Calculated properties

At the MACE-MPA-0+D3(BJ) (machine-learned potential) level, WMoS2Se2 in P-6m2 (-3% biaxial strain in the (0001) plane) shows a strain energy of 29.44 meV atom⁻¹ and a mean biaxial stress (tension positive) of -8.683 GPa.
At the PBEsol+D3 level, hexagonal BGaNP in #187 (+2.4% [11-20] uniaxial strain, lateral dimensions fixed) shows a strain energy of 10.86 meV atom⁻¹ and a stress along the uniaxial loading direction (positive for tension) of 9.966 GPa.
According to GFN1-xTB (tight binding), CuPt-type GaInP$_2$ (+2% (0001) biaxial strain, out-of-plane dimension fixed) has a strain energy of 9.427 meV atom⁻¹ and a mean biaxial stress (tension positive) of 2.987 GPa.
According to LDA, Ruddlesden-Popper Sr2TiO4 in I4/mmm (+2% uniaxial strain along [100], other dimensions held) has a strain energy of 4.235 meV atom⁻¹ and a stress along the uniaxial loading direction (positive for tension) of 5.331 GPa.
According to SevenNet-l3i5 (machine-learned potential), monoclinic Mg$_6$O$_7$Zn in #12 ((100) in-plane biaxial strain of -1%) has a strain energy of 1.974 meV atom⁻¹ and a mean biaxial stress (tension positive) of -3.293 GPa.
At the LDA level, WMoO6 in P21/m (+1% biaxial strain in the (001) plane) shows a strain energy of 2.412 meV atom⁻¹ and a mean biaxial stress (tension positive) of 2.854 GPa.
At the SevenNet-l3i5 (machine-learned potential) level, tetragonal Ag$_2$CuMo$_2$ in #107 (under +4.5% shear between [100] and [001]) shows a strain energy of 8.354 meV atom⁻¹ and a shear stress of 3.850 GPa.
According to PBEsol, monoclinic Al$_3$As$_2$GaSb$_2$ in #6 (uniaxial strain ε = +1% along [010]) has a strain energy of 0.686 meV atom⁻¹ and a stress along the uniaxial loading direction (positive for tension) of 0.871 GPa.
According to r2SCAN, orthorhombic N$_5$Nb$_4$Ta in #38 ((001) in-plane biaxial strain of +2.25%) (remark: doubtful: two programs disagree under PBEsol) has a strain energy of 24.63 meV atom⁻¹.
According to MACE-MPA-0 (machine-learned potential), rhombohedral CSi$_7$ in #146 (uniaxial strain ε = -1% along [11-20]) has a strain energy of 0.372 meV atom⁻¹ and a stress along the uniaxial loading direction (positive for tension) of -0.753 GPa.
At the MACE-MPA-0 (machine-learned potential) level, rhombohedral Cu$_2$GaO$_8$Sc$_3$ in #166 (+3% (11-20) biaxial strain, out-of-plane dimension fixed) shows a strain energy of 19.75 meV atom⁻¹ and a mean biaxial stress (tension positive) of 8.114 GPa.
According to EAM (force field), orthorhombic CoFe$_3$Ni$_4$Pd$_4$ in #25 ((001) in-plane biaxial strain of -1.6%) has a strain energy of 2.967 meV atom⁻¹ and a mean biaxial stress (tension positive) of -2.485 GPa.
According to PBEsol, cubic Br$_3$CsHg in #221 (uniaxial strain ε = -3% along [111]) has a strain energy of 2.163 meV atom⁻¹ and a stress along the uniaxial loading direction (positive for tension) of -0.668 GPa.
At the MACE-MPA-0 (machine-learned potential) level, CdHgBeTe3 in P3m1 (+1.5% uniaxial strain along [1-100]) shows a strain energy of 0.836 meV atom⁻¹ and a stress along the uniaxial loading direction (positive for tension) of 0.555 GPa.
At the rigid-ion Morse (force field) level, karrooite (MgO$_5$Ti$_2$) ((001) in-plane biaxial strain of -1%) shows a strain energy of 2.603 meV atom⁻¹ and a mean biaxial stress (tension positive) of -3.627 GPa.
According to PBE, trigonal As$_3$Ga$_2$In$_2$P in #156 ((10-10) in-plane biaxial strain of +3%) has a strain energy of 16.10 meV atom⁻¹ and a mean biaxial stress (tension positive) of 3.201 GPa.
According to PET-MAD-S 1.6 (machine-learned potential), InGaSeTe in Fmmm (+2.25% biaxial strain in the (001) plane) has a strain energy of 4.325 meV atom⁻¹ and a mean biaxial stress (tension positive) of 1.031 GPa.
At the PBEsol level, NaHZnSiO4 in P212121 (+0.75% biaxial strain in the (100) plane) shows a strain energy of 0.426 meV atom⁻¹ and a mean biaxial stress (tension positive) of 1.076 GPa.
According to MACE-MPA-0 (machine-learned potential), rhombohedral C$_5$Ta$_8$ in #166 (+3% [0001] uniaxial strain, lateral dimensions fixed) has a strain energy of 13.35 meV atom⁻¹ and a stress along the uniaxial loading direction (positive for tension) of 10.37 GPa.
According to PBEsol, monoclinic AsNb$_5$P$_5$Ta in #8 ((010) in-plane biaxial strain of +0.75%) has a strain energy of 1.704 meV atom⁻¹ and a mean biaxial stress (tension positive) of 2.400 GPa.
At the PET-OMAD-S+D3(BJ) (machine-learned potential) level, W3MoSe8 in Pmm2 (+4.5% biaxial strain in the (010) plane) shows a strain energy of 54.72 meV atom⁻¹ and a mean biaxial stress (tension positive) of 9.649 GPa.
According to Tersoff (force field), hexagonal-diamond Ge in #194 (uniaxial strain ε = +0.5% along [11-20]) has a strain energy of 0.253 meV atom⁻¹ and a stress along the uniaxial loading direction (positive for tension) of 0.717 GPa.
According to PBE, tetragonal HfO$_4$Zr in #115 ((001) in-plane biaxial strain of -1.6%) has a strain energy of 10.32 meV atom⁻¹ and a mean biaxial stress (tension positive) of -9.474 GPa.
According to PBEsol, rhombohedral GeRu$_4$Si$_3$ in #146 (uniaxial strain ε = +4.5% along [0001]) has a strain energy of 25.31 meV atom⁻¹ and a stress along the uniaxial loading direction (positive for tension) of 13.33 GPa.
According to PBE, InNbO4 in Cmmm (+1.2% biaxial strain in the (010) plane) has a strain energy of 6.010 meV atom⁻¹ and a mean biaxial stress (tension positive) of 5.988 GPa.
At the PBEsol level, Ti3AlN in Pm-3m (+3% uniaxial strain along [110], other dimensions held) (remark: doubtful) shows a strain energy of 7.962 meV atom⁻¹.
At the PBEsol level, rhombohedral MgO in #166 ((0001) in-plane biaxial strain of +0.5%) shows a strain energy of 0.481 meV atom⁻¹ and a mean biaxial stress (tension positive) of 1.968 GPa.
At the PBEsol level, SnGeO4 in Cmmm (+3.6% shear strain between [001] and [010]) shows a strain energy of 3.357 meV atom⁻¹ and a shear stress of 2.763 GPa.
According to PBE, monoclinic LuO$_7$Si$_2$Y in #5 (+2.25% [010] uniaxial strain, lateral dimensions fixed) has a strain energy of 4.052 meV atom⁻¹ and a stress along the uniaxial loading direction (positive for tension) of 4.393 GPa.
At the SevenNet-0 (machine-learned potential) level, monoclinic Bi$_2$Ni in #12 ((001) in-plane biaxial strain of -2.4%) shows a strain energy of 4.861 meV atom⁻¹ and a mean biaxial stress (tension positive) of -1.392 GPa.
At the MACE-MPA-0 (machine-learned potential) level, tetragonal NSiTi in #109 ((001) in-plane biaxial strain of +0.8%) shows a strain energy of 0.796 meV atom⁻¹ and a mean biaxial stress (tension positive) of 1.357 GPa.
At the MACE-MPA-0 (machine-learned potential) level, Li2PbNAs in P4/mmm (+1% biaxial strain in the (001) plane) shows a strain energy of 1.511 meV atom⁻¹ and a mean biaxial stress (tension positive) of 1.448 GPa.